Calculated properties

compound	space group	functional	density-of-states mass of the electrons in HSE06 [mₑ]
tetragonal Ge5Te4Se	I4/mmm, tetragonal	HSE06 with spin-orbit coupling where it matters, at 300 K	0.48